r2SCAN run on rhombohedral perovskite lanthanum aluminate, oxygen–lanthanum divacancy (V_O–V_La), most stable geometry for each charge state (remark: rough, as the host's stress is far from linear; depends on the cell's size; not checked against measurements) finished: minimum eigenvalue of the elastic dipole tensor P(q = +1), electron chemical potential at the VBM (positive for a defect that expands the host) = -5.3 eV, second-largest principal value of the elastic dipole tensor P_ij at q = +1 with the Fermi level at the valence band edge (positive sign for expansion) = 1.8 eV, maximum eigenvalue of the elastic dipole tensor P_ij for q = +1 and E_F = E_VBM (positive = expansive) = 12.1 eV
r2SCAN+rVV10 run on bare W(110), reaction HfCp(OMe)3 → C8H13HfO3* + H* (by C-H scission; HfCp(OMe)3 = (cyclopentadienyl)trimethoxohafnium) at a full inhibitor layer of butanethiol (bound by BuSH → C4H9* + S* + ½ H2; 2.7 per nm²), less one molecule per cell,, 1.48 nm² cell (remark: not checked against measurements) finished: E_TS relative to the separated reactants = -1.10 eV, ΔE_TS = E_TS(with inhibitor) − E_TS(without inhibitor), best site on each surface = 2.19 eV, reaction energy to the adsorbed products, relative to the separated reactants = -2.61 eV
ωB97M-V/C-PCM//B3LYP-D4 run on Ge(OH)3-OSiH3 + OH⁻ reaction (aqueous, Ge-O cleavage, SiGe oxide cluster model), microsolvated by 3 extra waters, 1 mol/L etchant, associative route, not the most favorable path found (remark: this method missed its lab check) finished: Gibbs free energy barrier at 25 °C (largest rise from the reactants or any preceding minimum) = 32.4 kJ/mol
r2SCAN run on hexagonal gallium nitride, defect pair of the N self-interstitial and S incorporated on the N sublattice (N_i–S_N), charge 0, Cs symmetry, atom: the defect's N, with 1 S and 3 Ga as neighbours finished: on-site force constant along the stiffest axis (all other atoms fixed) = 32.3 eV/Å², second-largest eigenvalue of the single-atom Hessian (all other atoms frozen) = 29.9 eV/Å², lowest eigenvalue of the single-atom Hessian (all other atoms frozen) = 7.26 eV/Å²